First-principles data

formula, symmetry, system, method, remark, result
wurtzite BeO, P63mc, "H on O's site, charge -1, H relaxed off the site, like an interstitial beside a vacancy", PBEsol (partly with r²SCAN force constants) + T-matrix, not checked against measurements; the defect's scattering is probably a little low; a charged defect's resonance can depend on the cell's size, "lowest-lying phonon scattering resonance frequency, phase-shift derived, sharp or broad 8.1 THz"
monoclinic ZrO2, P21/c, "C on O's site next to Mg on Zr's site, charge 0, spin 1, on the O site with 3 Zr at a mean 2.09 Å, about C1 symmetry, nucleus: Zr with 6 O at 2.11 to 2.20 Å and 1 C at 2.36 Å, 2.36 Å from the atom with the most spin", r²SCAN on HSE06 geometries, the isotropic part lacks core polarization; in a test radical the isotropic part was over 25% off the all-electron value, Zr-91 spin-dipolar hyperfine constant A_dip (A∥ = A_iso + 2A_dip) -5.12 MHz
amorphous In-Ga-Zn oxide (In:Ga:Zn = 2:1:3), -, "In atom (bonded to 6 O; 3.69 Å from the defect) at two interstitial H from a split H2 (charge 0; as one H on metal and a hydroxyl; the metals nearest to either H are Zn at 1.7 Å, Zn at 1.8 Å, Zn at 2.2 Å, In at 2.6 Å and In at 2.8 Å)", DFT-r2SCAN, not checked against measurements; a learned potential made the glass; with the core hole its sign may differ, "ΔEB(In 1s, initial state) with respect to the pristine-film In average -0.10 eV; change in the atom's initial-state In 1s binding energy on introducing the defect 0.04 eV"
"acidic Sn–O hydrolysis (cluster: SnF3-OSn(OH)3, model for: SnO2, etchant: aq. H3O⁺)", -, "3 further explicit waters, etchant at 1 mol/L, hydrolysis", B3LYP-D4/C-PCM, "this method missed its lab check; the metal has fewer neighbors than in many solids, so may react far more easily than its film; the metal may hold too few waters; ωB97M-V's barriers on metals are below measured ones; forms with a further bridge, which can be much lower, were left out", increase in Gibbs energy at 25 °C across the pair of points setting the barrier in ωB97M-V 64.1 kJ/mol